First-principles data

formula	symmetry	method	atomic volume [Å³ per atom]
As6GaIn6N	R3m	r2SCAN meta-GGA	26.1